DFT results

Li4Ca3Si4 in Immm / linear response in PBEsol / electron-phonon interaction constant λ 0.80
Cu2BeI4 in I-42m / r²SCAN, of the electrons alone / birefringence 0.001 / refractive index n 2.219
CaBeSi in P4/nmm / phonons alone in PBEsol, at 300 K / electron λ_mfp(300 K) 9.7 nm
Nd8Ti8O19Se9 in C2/m / DFT (r2SCAN) (remark: without LO-TO splitting) / highest-frequency Γ mode without LO–TO splitting 856 cm⁻¹
NbSe2Br2 in C2/m / DFT (r2SCAN) / electron density-of-states effective mass 4.86 m₀ / minimum directional electron effective mass 0.27 m₀ / heaviest principal electron mass 7.71 m₀ / vertical energy gap from the conduction band edge to the next band up 1.00 eV / valence-band DOS effective mass 3.30 m₀ / mh* along the lightest direction 0.91 m₀
NaTlSe2 in I4/mcm / r²SCAN with spin-orbit coupling / r2SCAN spin splitting at the valence band maximum 0.000 meV / Rashba parameter at the VBM (r2SCAN) 0.00 eV Å / r²SCAN spin-splitting energy ΔE at the CBM 0.000 meV / αR (CBM, r2SCAN) 0.00 eV Å / valence-band-edge valley splitting calculated with r²SCAN 0.000 meV
BaNi2P2 in I4/mmm / DFT (r2SCAN) / solar absorption efficiency of a flat surface 47 % / localized surface plasmon resonance quality factor −ε1/ε2 at 633 nm 0.12 / optical reflectance for 633 nm light 38 % / luminous transmittance in daylight (10 nm film) 53 % / absolute reflectance anisotropy between polarizations at 633 nm 13 points
Cs2TlBi in Fm-3m / r²SCAN+rVV10 / heat of formation -0.23 eV atom⁻¹
LiZr2N3 in C2/m / DFT (PBEsol) / cell volume per atom 11.5 Å3/atom
Ca2MgNi3N3 in P-62m / DFT (r2SCAN) / heat of formation -0.53 eV atom⁻¹
NaCaTaSe2S2 in Pnma / r²SCAN+rVV10 / calculated band gap 2.58 eV
LaAsO in P21/m / r²SCAN+rVV10 / net magnetic moment μ 0.00 μB per atom
Ba2SrIn3 in P-3m1 / DFT (r2SCAN) / cell volume per atom 37.0 Å3/atom
WMo2Se4S2 in P3m1 / hybrid DFT (HSE06) / calculated band gap 1.07 eV
ScOBr in Pmmn / DFT (r2SCAN) (remark: without LO-TO splitting) / highest-frequency Γ mode without LO–TO splitting 573 cm⁻¹
Au9Cd2 in P-1 / DFT (r2SCAN) / heat of formation -0.11 eV atom⁻¹